DFT results

rubidium aluminate in Fd-3m / r²SCAN / energy of formation: -2.77 eV/atom
rocksalt ytterbium monosulfide in Fm-3m / r2SCAN+rVV10 / energy of formation: -2.51 eV/atom; vs lab value: formation enthalpy = -97.9 kcal/mol (298 K)
K2Zn7Sn2As8 in P42/nmc / r2SCAN+rVV10 / energy of formation: -0.32 eV/atom
Rh2Mo3O12 in Pbcn / r2SCAN+U / energy of formation: -1.62 eV/atom